{"compound": "gaseous Zr(NH2)2(NMe2)2", "system": "name: diamidobis(dimethylamido)zirconium", "method": "ωB97M-V//ωB97X-D3(BJ)", "remark": "not checked against measurements; more diffuse functions might bind the anion more; the ion is at best metastable", "adiabatic electron affinity [eV]": -0.51, "anion vertical detachment energy [eV]": 0.18}